First-principles data

| Compound | Space group | Case | Functional | Remark | Ionization potential [eV] |
|---|---|---|---|---|---|
| CoAs2O6 | P-31m | (11-20) surface, 9.6 Å film | r2SCAN meta-GGA | not the ground state | 6.74 |